Simulation summary

Formula; System; Theory; Remark; Quadrupole coupling C_Q of ⁶⁷Zn [MHz]
amorphous InGaZnO4 (cooled at 3 K/ps); "Zn atom (bonded to 5 O; 3.83 Å from the defect) at an O vacancy (charge 0; the missing O was bonded to 1 In, 1 Ga and 2 Zn; nearest metals In at 1.5 Å, Ga at 1.8 Å, Zn at 2.2 Å, Zn at 2.7 Å and Ga at 3.5 Å)"; HSE06 on r2SCAN geometries; "such values missed their lab check; a learned potential made the glass; includes a lasting rearrangement of the glass"; 21.3